DFT results

At the DFT (r2SCAN) level, Mg3Pd2PtIn3 (P-62m) shows a computed band gap in the presence of spin-orbit coupling of 0.00 eV.
At the DFT (r2SCAN) level, HgCuLi2F8 (C2/m, #12) shows a total magnetic moment per atom of 0.00 μB/atom.